First-principles data

We ran r2SCAN with HSE06's shift on a-Al$_{0.81}$La$_{0.19}$O$_{1.07}$N$_{0.29}$ (remark: a learned potential made the glass) and found that its refractive index at 633 nm is 1.861.